Computed values

[DFT-HSE06] β-Ga2O3 (#12), Mg substitutional on Ga next to a Si substitutional on Ga, charge +1, spin 1/2, on the Ga site with 4 O at a mean 1.84 Å and the Ga site with 6 O at a mean 2.00 Å, about C1 symmetry, nucleus: Ga with 4 O at 1.83 to 1.87 Å, 4.36 Å from the atom with the most spin (remark: the sign means little, as η is near 1): e²qQ/h for ⁶⁹Ga = 17.1 MHz, asymmetry parameter η = 0.96
[PBEsol on HSE06 geometries] GaN, In substitutional on Ga next to an interstitial F atom, charge 0, spin 1/2, about C1 symmetry, nucleus: Ga with 4 N at 1.93 to 1.95 Å, 4.54 Å from the atom with the most spin (remark: this charge is never the stable one): e²qQ/h for ⁶⁹Ga = 3.47 MHz, spin density integrated over the atom's Voronoi cell = 0.007 electrons